Task: estimate the r2SCAN+rVV10 result for a surface Ru atom (bonded to 6 Al and 4 Ru, and to C of the adsorbate; level with the adsorbate-free surface's top heavy atom; one of 2 alike) beside reacted CF (split into C (on Al and Ru) and F (on Al and Ru)) on clean RuAl(110) slab (surface concentration Γ = 1.00 nm⁻²) (remark: other products may be lower).
Answer: shortest bond length Ru-Al 2.55 Å, longest bond length Ru-Al 2.66 Å, shortest bond length Ru-Ru 2.92 Å, longest bond length Ru-Ru 3.01 Å and bond length Ru-C (to the adsorbate) 1.85 Å